{"compound": "Mo₃V₃P₂", "space_group": "I222", "method": "r²SCAN", "calculated density [g/cc]": 7.64, "E_hull (compound itself excluded from the hull) [meV/atom]": 52, "cohesive energy [eV atom⁻¹]": 5.25, "electronic density of states at the Fermi level N(E_F) [per eV per atom]": 0.43}
{"compound": "lithium niobite (NbLiO₂)", "method": "r2SCAN+rVV10 with independent particles and HSE06's gap, where absorption reaches 1 per μm", "photon energy at which the absorption coefficient reaches 1 μm⁻¹ [eV]": 2.41}